DFT results

Calculations on Ag5Zn8 (I-43m) with r2SCAN yield a DOS at E_F of 0.13 per eV per atom.
With r2SCAN, we obtain for V2FeRh5 (Pbam) a DOS at E_F of 0.59 per eV per atom.
Calculations on Ni6Co5V (Immm) with r2SCAN yield a DOS at E_F of 0.68 per eV per atom.
With r2SCAN, we obtain for Ga2Ca4N (I4_1/amd) a DOS at E_F of 0.29 per eV per atom.